Computed values

- CsCd4N2As (space group #123): r2SCAN meta-GGA mass per unit volume 6.286 g/cc, average nearest-neighbour interatomic distance 2.565 angstrom, lattice constant a 4.205 angstrom, c lattice constant 10.24 angstrom, average nearest-neighbor distance at the 2-coordinate Cd site 2.331 angstrom
- KLiZnO2 (space group #12): DFT (PBEsol) calculated bandgap 2.26 eV
- Co5Pd (space group #123), (110) in-plane biaxial strain of -1.5%: SevenNet-l3i5 (machine-learned potential) strain energy Es 3.223 meV per atom, half-trace of the in-plane stress tensor (compression negative) -2.999 GPa
- AgAlGeO4 (space group #5): MACE-MPA-0 (machine-learned potential) bulk modulus B 61 GPa
- HgCu5 (space group #189): BEEF-vdW atomic volume 14.1 Å3/atom
- FeCoPd4Ni10 (space group #12), [010] axis strained uniaxially by +0.5%: PET-OMat-S (machine-learned potential) atomic volume 12.2 Å3/atom
- Hf3S5Te (space group #156), ε_biax = +3.6% in the (0001) plane, all other strains zero: HSEsol calculated bandgap 0.30 eV
- HfPdMn (space group #107): PBEsol+SOC (remark: not the ground state) total magnetic moment per atom 1.11 μB per atom
- Kr (space group #194): HSE06+D3 electron effective mass 0.52 m0; vs experimental value: Kr (solid, Fm-3m): electron mass 0.5 m_e (from Wannier series of methyl iodide impurity, impurity absorption spectra)
- SrCaCd2O4 (space group #139): DFT (PBEsol) formation energy -1.77 eV per atom
- Zn4P6N12S (space group #217): HSE06+BSE BSE refractive index at 589 nm 2.143
- LaCrC2 (space group #38): BLYP density of states within about 0.2 eV of the Fermi energy 0.365 states/eV per atom, avg. Fermi velocity vF 2.651 10⁵ m/s, spin polarisation near the Fermi level 11.82 %, highest spin moment of any atom 1.451 Bohr magnetons